Calculated properties

Ca2ZrO4 (Pbca), temperature: 300
functional: Boltzmann equation in r²SCAN
Tr(κL)/3 at 300 K from DFT (r2SCAN) and the Boltzmann transport equation: 4.67 W/(m·K)
smallest principal value of the lattice thermal conductivity tensor at 300 K from the Boltzmann transport equation with r²SCAN: 4.40 W/(m·K)
lattice thermal conductivity anisotropy ratio κ_max/κ_min at 300 K (BTE, r2SCAN): 1.16
mean phonon Γ/ω (r2SCAN, 300 K): 2.2 %
proportion of the phonon thermal conductivity due to interband tunnelling at 300 K in r2SCAN: 14.7 %

PmZn3 (P63/mmc)
functional: linear response in r²SCAN
λ: 0.74